DFT results

According to r²SCAN+rVV10, the reaction RuCp2 → C10H9Ru* + H* (by C-H scission, with the H going to the surface's N; RuCp2 = bis(cyclopentadienyl)ruthenium) at a full inhibitor layer of trimethoxy(propyl)silane (bound by Si(nPr)(OMe)3 → SiC5H13O2* + CH3O*; 1.7 per nm²), less one molecule per cell, on clean (100) surface of TiN (slab cell with a surface area of 1.78 nm²) has a Bader charge of the reacting Ti atom at the transition state of 1.87 e, a Bader charge of the reacting N atom at the transition state of -1.74 e, a Bader charge of the reacting C atom at the transition state of -0.43 e and a Bader charge of the reacting H atom at the transition state of 0.36 e. According to r²SCAN+rVV10, the etch step *TiF3 + HF(g) → *TiF3-F + H (on 1 O) (HF splitting its H-F bond; once the site has reacted with 3 HF) on bare anatase TiO2(101) surface (A = 1.16 nm² per surface cell) has a Bader charge of the reacting Ti atom at the transition state of 2.44 e, a Bader charge of the reacting O atom at the transition state of -1.13 e, a Bader charge of the reacting F atom at the transition state of -0.78 e and a Bader charge of the reacting H atom at the transition state of 0.73 e.